1. CoCu (space group P-3m1): PET-OMat-S (machine-learned potential) bulk modulus K 165 GPa
2. NbAu (space group P4/mmm, tetragonal): hybrid DFT (HSE06) bulk modulus K 195 GPa
3. Cd2YPt (space group Cmcm, orthorhombic): PET-OMat-S (machine-learned potential) bulk modulus K 81 GPa
4. V6SnPb (space group Pm-3): hybrid DFT (HSE06) bulk modulus K 182 GPa